First-principles data

Calculations on MeSH adsorbed on amorphous SiO2 with 2.1 OSiMe3 and 2.1 OH per nm² (0.69 intact molecules per nm²) with HSE06-D3//r2SCAN+rVV10 (remark: not checked against measurements; distant slab atoms move, so it may depend on the cell's size; one small patch, and a learned potential made the glass; the surface is metastable, as it has a lower form) yield an adsorption energy (negative if bound) of -0.54 eV.
With r2SCAN, we obtain for a complex of N on the O site and an O vacancy defect in indium gallium zinc oxide InGaZnO₄ (space group P2/m, no. 10) (Ga and Zn ordered in rows, charge +1, Cs symmetry, local vibrational mode: the only one) a share of the mode's kinetic energy (on the defect's N) of 0.86 and a share of the mode's kinetic energy (on a Ga 1.85 Å from the defect's N) of 0.04.